LiIn (Pm-3m): theory against experiment

Bulk modulus
- calculated, PBE: 33.05 GPa
- calculated, PET-OMat-S (machine-learned potential): 29.41 GPa
- calculated, PBEsol: 35.79 GPa
- calculated, LDA: 41.19 GPa
- calculated, r²SCAN: 36 GPa
- calculated, revPBE+D3(BJ): 39.09 GPa
- calculated, MACE-MPA-0 (machine-learned potential): 27.76 GPa
- measured: 46 GPa (β-brass type, high-pressure phase, zero-pressure value from compression data)